Calculated properties

| crystal | space group | system | measured | functional | remark | CBM effective mass [m0] |
|---|---|---|---|---|---|---|
| monoclinic MgCN<sub>2</sub> | No. 12 | - | - | DFT-PBEsol | doubtful | 0.94 |
| rhombohedral BiSbSeTe<sub>2</sub> | No. 160 | two-dimensional (2D) nanosheet, 1L | - | RPBE+D3 | doubtful: differences from other cells or methods may come from unequal k-meshes, smearings or other settings | 0.10 |
| orthorhombic SiC | No. 44 | - | SiC (α, P63mc): electron mass 0.6 m_e (averaged effective mass) | GFN1-xTB (tight binding) | - | 0.52 |
| rhombohedral Ca<sub>2</sub>ZrHfO<sub>6</sub> | No. 160 | - | - | DFT (r2SCAN) | - | 0.57 |
| monoclinic Sn<sub>5</sub>ZnO<sub>6</sub> | No. 6 | - | - | r2SCAN+D3(BJ) | - | 0.43 |
| orthorhombic GaAlPSb | No. 17 | - | - | revPBE | - | 0.13 |
| NaLiTaNbS6 | R3 | - | - | LAK | - | 0.66 |
| orthorhombic In<sub>2</sub>TaVO<sub>8</sub> | No. 38 | - | - | LDA+U | doubtful | 1.85 |
| tetragonal Ag<sub>2</sub>AlGaTe<sub>4</sub> | No. 82 | - | - | DFT-PBEsol | - | 0.07 |
| In2AlGaO6 | Cm | - | - | DFT-PBEsol | - | 0.22 |
| monoclinic Sn<sub>3</sub>S<sub>4</sub>Se<sub>2</sub> | No. 8 | - | - | DFT (LDA) | doubtful | 0.32 |
| tetragonal Cs<sub>2</sub>PbCl<sub>6</sub> | No. 139 | - | - | DFT-PBEsol | - | 0.46 |
| Sn2PbCdZnSe5 | Cm | - | - | AM05 | - | 0.16 |
| rhombohedral SnZnSe<sub>2</sub> | No. 160 | two-dimensional (2D) nanosheet, 2-layer | - | r2SCAN+D3(BJ) | - | 0.44 |
| cubic BaSr<sub>3</sub>Sn<sub>4</sub>O<sub>12</sub> | No. 229 | - | - | DFT-PBEsol | - | 0.18 |
| 1T-SnSe2 | P-3m1 | - | electron mass 0.4 m_e (single crystal, effective mass, n-type, uncertainty 0.2) | rev-vdW-DF2 | - | 0.26 |
| monoclinic Sb<sub>4</sub>S<sub>3</sub>Te<sub>3</sub> | No. 8 | - | - | rev-vdW-DF2 | doubtful: the gap is so narrow that the bands may be inverted | 0.20 |
| cubic NaLi<sub>3</sub>H<sub>4</sub> | No. 221 | - | - | DFT-PBE | - | 0.39 |
| orthorhombic Nb<sub>2</sub>SbO<sub>7</sub>F | No. 38 | - | - | DFT (LDA) | - | 0.52 |
| monoclinic In<sub>4</sub>SnGeSi<sub>2</sub>O<sub>14</sub> | No. 8 | - | - | DFT-PBEsol | - | 0.28 |
| cubic Al<sub>4</sub>Sb<sub>3</sub>As | No. 215 | - | - | WC | - | 0.17 |
| trigonal Cs<sub>3</sub>Sr<sub>2</sub>PbCl<sub>9</sub> | No. 164 | - | - | DFT-PBEsol | - | 0.69 |
| Ge4SSeTe2 | Pm | - | - | GLLB-SC | - | 0.24 |
| rhombohedral YScInAlO<sub>6</sub> | No. 146 | - | - | DFT-PBE | - | 0.46 |
| cubic Cu<sub>3</sub>AgBr<sub>4</sub> | No. 215 | - | - | r2SCAN+D4 | - | 0.19 |
| rhombohedral InVO<sub>3</sub> | No. 148 | - | - | PBEsol+U | doubtful | 2.40 |
| monoclinic Cs<sub>4</sub>Hg<sub>2</sub>Te<sub>3</sub>S | No. 6 | - | - | PBE+D3(BJ) | - | 0.42 |
| rhombohedral Bi<sub>2</sub>Te<sub>2</sub>S | No. 166 | two-dimensional (2D) nanosheet, 1L | - | PBE+D3(BJ) | - | 0.10 |
| orthorhombic Cu4Zn2ZrGeS8 | Amm2 | - | - | DFT-PBEsol | - | 0.17 |
| orthorhombic WMoTe<sub>4</sub> | No. 51 | - | - | optB88-vdW | doubtful | 0.49 |
| InGaAl2O6 | Cm | - | - | mBJ | - | 0.40 |
| monoclinic MgCdZn<sub>2</sub>Te<sub>4</sub> | No. 8 | - | - | GLLB-SC | - | 0.12 |